DFT results

Sc2Cs3Br9 (P6_3/mmc) by r²SCAN+rVV10 → formation energy from the elements -2.08 eV per atom
Au2RhHf (Cmcm) by DFT (r2SCAN) → formation energy from the elements -0.61 eV per atom
PbMo3O14P2 (P2_1/m) by r²SCAN+U → formation energy from the elements -2.13 eV per atom
CuCeF5 (C2/c) by DFT (r2SCAN) → formation energy from the elements -3.25 eV per atom
Lu2Cu2O2SeS (P4mm) by DFT (r2SCAN) → formation energy from the elements -2.15 eV per atom
BiTlP2S7 (P2_1/c) by DFT (r2SCAN) → formation energy from the elements -0.41 eV per atom
MgYbSi (Pnma) by DFT (r2SCAN) → formation energy from the elements -0.53 eV per atom
6H-perovskite Ru2SmBa3O9 by DFT (r2SCAN) → formation energy from the elements -2.48 eV per atom